Calculated properties

crystal	space group	functional	volume per atom [Å³ per atom]
Cu2InAlOSe3	#1	r²SCAN	19.8
PdAuSn	#216	r²SCAN	20.9